Simulation summary

| formula | symmetry | case | theory | remark | result |
|---|---|---|---|---|---|
| zirconium pyrophosphate | Pnnm | S_O, Wyckoff position 8h (0.2, 0.93, 0.27) | r²SCAN with HSE06 band edges | further charges may be stable; The perfect crystal gains by a distortion that a defect or a carrier set off in another calculation, so it is probably unstable at 0 K, and these numbers are for the undistorted form | unpaired electrons (charge +2) 0.00; unpaired electrons (charge +1) 1; unpaired electrons (charge 0) 0.00 |
| aragonite calcium carbonate | Pnma | V_O, Wyckoff 8d, x = 0.09, y = 0.03, z = 0.82 | r²SCAN with HSE06 band edges | - | unpaired electrons (charge +2) 0.00; unpaired electrons (charge +1) 1; unpaired electrons (charge 0) 0.00; unpaired electrons (charge -1) 1; unpaired electrons (charge -2) 0.00 |
| scheelite lutetium orthovanadate | - | F_O | r²SCAN with HSE06 band edges | - | unpaired electrons (charge +1) 0.00; unpaired electrons (charge 0) 1 |
| AgAl2CuO4 | P-6m2 | O_i | r²SCAN with HSE06 band edges | further charges may be stable | unpaired electrons (charge 0) 0.00; unpaired electrons (charge -1) 1; unpaired electrons (charge -2) 0.00 |
| rutile titanium dioxide | - | Ru_Ti | r²SCAN with HSE06 band edges | - | unpaired electrons (charge -2) 0.00 |
| CuLaS2 | P21/c | Zr_La | r²SCAN with HSE06 band edges | further charges may be stable | unpaired electrons (charge +1) 0.00; unpaired electrons (charge 0) 1 |
| RbNaZn2P2 | P-3m1 | C on P's site | r²SCAN with HSE06 band edges | - | unpaired electrons (charge 0) 1; unpaired electrons (charge -1) 0.00 |
| orthorhombic O5TiY2 | Pnma | Al_Ti | r²SCAN with HSE06 band edges | - | unpaired electrons (charge +1) 0.00; unpaired electrons (charge 0) 1; unpaired electrons (charge -1) 0.00 |